Si-site C in low quartz (SiO₂) (charge 0, atom: Si with 4 O at 1.62 to 1.64 Å, 2.9 Å from the defect) was studied in r²SCAN, where its ground-state partial charge on silicon from Bader analysis equals 3.23 e and its Δq_Bader(Si) relative to the pristine bulk equals 0.00 e.